DFT results

We ran rev-vdW-DF2 on the MoO(OH)Br2 adsorbate on the Si termination of hexagonal MoSi2(10-11) (remark: this method missed its lab check) and found that its ΔE_form (ref. Mo(s), HBr(g), H2O(g), H2(g)) is -3.78 eV.
We ran optB88-vdW//rev-vdW-DF2 on the Mo(CH3C(CH2)(CH3)N) surface species on the (111) facet of Mo (remark: the same calculation in rev-vdW-DF2 missed its lab check) and found that its ΔE_form (ref. Mo(s), CH4(g), NH3(g), H2(g)) is 1.81 eV.
We ran DFT-r2SCAN on N on O's site in amorphous In-Ga-Zn oxide (In:Ga:Zn = 1:3:2) (at an O site originally bonded to Ga at 1.89 Å, Zn at 1.99 Å, Zn at 1.99 Å, Zn at 2.00 Å, Fermi level at the conduction band minimum, against ½N2 and ½O2) (remark: a learned potential made the glass; not checked against measurements, and a related check on crystals missed; one site in one model) and found that its E^f (q = +1) is 5.57 eV and its E^f (q = -1) is 4.10 eV.
When the RuH2(PF3)3/Ru(0001) adsorption system is calculated with RPBE//rev-vdW-DF2 (remark: the same calculation in rev-vdW-DF2 missed its lab check; some starts fell apart, so it may be short-lived), the ΔE_form (ref. Ru(s), HF(g), PH3(g), H2(g)) is -5.47 eV.
We ran RPBE//rev-vdW-DF2 on SiCl3 adsorbed on the Si-terminated Mo3Si(110) surface (remark: the same calculation in rev-vdW-DF2 missed its lab check) and found that its formation energy relative to HCl(g), SiH4(g) and H2(g) is -2.56 eV.
We ran r2SCAN+rVV10//rev-vdW-DF2 on N(CH3)2 adsorbed on Si-terminated IrSi(011) (axes b < a < c) (remark: the same calculation in rev-vdW-DF2 missed its lab check) and found that its formation energy relative to CH4(g), NH3(g) and H2(g) is 0.83 eV.
When amorphous gallium zinc oxide (Ga:Zn = 1:1 in atomic ratio) with interstitial oxygen (at a site where it rests at charge 0 as a peroxide ion, with O bonded to Ga at 1.91 Å, Zn at 2.00 Å, and O bonded to Ga at 1.89 Å, Zn at 2.32 Å, Fermi level at the conduction band minimum, against ½O2) is calculated with HSE06 (relaxed in HSE06) (remark: a learned potential made the glass; not checked against measurements, and a related check on crystals missed; one site in one model), the E^f (q = 0) is 0.92 eV and the E^f (q = -2) is -2.05 eV.
We ran DFT-r2SCAN on a-InGaZnO (In:Ga:Zn = 3:1:1) with one O atom replaced by F (at an O site originally bonded to Ga at 1.83 Å, In at 2.07 Å, In at 2.20 Å, Fermi level at the conduction band minimum, against ½F2 and ½O2) (remark: a learned potential made the glass; not checked against measurements; one site in one model) and found that its E^f (q = +1) is -1.27 eV.